Simulation summary

1. Si-I, $\mathrm{S_{Si}}$–$\mathrm{N_{i}}$ complex, minimum-energy configuration at every charge state: HSE06 hybrid DFT defect relaxation volume in charge state +1 at E$_F$ = E$_{VBM}$ 10.5 Å^3, relaxation volume in charge state +1 with the Fermi level at the conduction band minimum 7.7 Å^3, lowest (most negative or least positive) strain derivative of the formation energy among defect orientations, (001) biaxial tension, charge state +1, Fermi level at the valence band maximum -121 meV/%, maximum dE_f/dε over defect orientations for biaxial tensile strain in the (001) plane, q = +1, E$_F$ at the VBM -1 meV/%, minimum ∂E$_{form}$/∂ε over orientations, uniaxial tension along [110] with lateral relaxation, charge state +1, Fermi level at E$_v$ -131 meV/%, max ∂E$_{form}$/∂ε for [110] uniaxial stress, tension positive, maximum taken over orientations, charge state q = +1, ε$_F$ = VBM 30 meV/%